Calculated properties

Q: What does r2SCAN give for Cr on Ni's site in Ni3Si (Pm-3m)?
A: The QTAIM atomic charge q(Cr) is 0.78 e, the μ(Cr) is 2.60 μ_B, the Ω_rel is 4.0 Å^3, the d_min(Cr-Ni) is 2.46 Å and the d_min(Cr-Si) is 2.53 Å.

Q: What does r2SCAN+rVV10 give for one Cr adatom on free-standing monolayer 1H-MoS2 with two S vacancies, one per face at the closest possible separation, under 2% biaxial tensile strain (adsorbed state, relaxed)?
A: The electrons lost by Cr according to Bader charge analysis is 0.73 e, the Cr magnetic moment (Hirshfeld) is 4.18 μ_B, the net spin magnetization is 4 μ_B and the d_min(Cr–Mo) is 2.70 Å.

Task: estimate the r2SCAN result for Cr_i in titanium monosilicide (Pnma).
Answer: QTAIM atomic charge q(Cr) -0.41 e, μ(Cr) 0.26 μ_B, Ω_rel 16.9 Å^3, d_min(Cr-Ti) 2.26 Å and d_min(Cr-Si) 2.28 Å

Task: estimate the r2SCAN result for Cr_Hf in hafnium monocarbide (Fm-3m).
Answer: QTAIM atomic charge q(Cr) 1.36 e, μ(Cr) 2.42 μ_B, Ω_rel -5.1 Å^3 and d_min(Cr-C) 2.29 Å

Q: What does r2SCAN give for Cr_Ti in titanium monocarbide (Fm-3m)?
A: The QTAIM atomic charge q(Cr) is 1.41 e, the μ(Cr) is 1.77 μ_B and the d_min(Cr-C) is 2.14 Å.

Task: estimate the r2SCAN result for cleavage through a sheet of Cr on Ir sites in the (111) plane of Ir (Fm-3m) (3.91 Cr per nm² or 1 per 4 primitive cells of the plane, neutral cell, cut between atomic planes 2.22 Å apart, with Cr on the relaxed surface after cleaving) (remark: r2SCAN probably overstates the clean faces' magnetism).
Answer: QTAIM atomic charge q(Cr) 1.06 e, d_min(Cr-Ir) 2.719 Å, vertical position of Cr with respect to the outermost host atom (positive outward) 0.09 Å and μ(Cr) 2.90 μ_B

Task: estimate the r2SCAN result for cleavage through a sheet of Cr on Ti sites in the (100) plane of TiN (Fm-3m) (2.79 Cr per nm² or 1 per 4 primitive cells of the plane, neutral cell, cut between atomic planes 2.12 Å apart, with Ti and N outermost on both sides, with Cr on the relaxed surface after cleaving).
Answer: QTAIM atomic charge q(Cr) 1.33 e, d_min(Cr-N) 2.143 Å, vertical position of Cr with respect to the outermost host atom (positive outward) 0.03 Å and μ(Cr) 2.98 μ_B

Q: What does r2SCAN give for interstitial Cr in amorphous Si3N4 (charge state +1, ground-state site in each structural model, averaged over models) (remark: a learned potential made the glass; the guest binds to a flaw of the glass in some cells)?
A: The electrons lost by Cr according to Bader charge analysis is 1.25 e and the net spin magnetization is 4 μ_B.